Simulation summary

TASK run on ζ′-Au5Sn, -0.75% [0001] uniaxial strain finished: calculated bandgap = 0.00 eV; vs measured: unstrained Au5Sn (R32): band gap = 0 eV (a metal, no gap)
DFT-HSE06 run on CuAlO2 (copper aluminum dioxide) [Pna21, orthorhombic] finished: calculated lowest direct bandgap = 1.934 eV
DFT-PBEsol run on ordered Cd0.25Hg0.5Zn0.25S0.25Te0.75 [Amm2, orthorhombic] finished: formation energy from the elements = -0.24 eV per atom
DFT-PBEsol run on BaPb3Sb2O [I4mm, tetragonal] (remark: doubtful: the gap is so narrow that the bands may be crossed or inverted) finished: calculated bandgap = 0.02 eV
DFT-r2SCAN run on InSi5 [P4/mmm, tetragonal] finished: ρ = 4.190 g/cm^3, average nearest-neighbor distance = 2.617 Å, cell length a = 3.301 Å, length of lattice vector c = 9.282 Å, avg. NN distance at the Si site (12 neighbors) = 2.855 Å
revM11 run on BeAl2SiN4 [I-42m, tetragonal] finished: calculated lowest direct bandgap = 10.22 eV
PET-OMAD-S+D3(BJ) (machine-learned potential) run on HfSeS [P3m1, trigonal], 1/1 superlattice finished: atomic volume = 21.4 A^3/atom
DFT-r2SCAN run on BaSnF6 (barium hexafluorostannate) [Fm-3m, cubic] finished: cell length a = 9.119 Å, ρ = 3.242 g/cm^3, average nearest-neighbor distance = 2.049 Å